According to r²SCAN+SOC, Ca2Ag in No. 140 (remark: doubtful: it includes the strain energy of another functional's geometry) has an E_form of -0.22 eV/atom.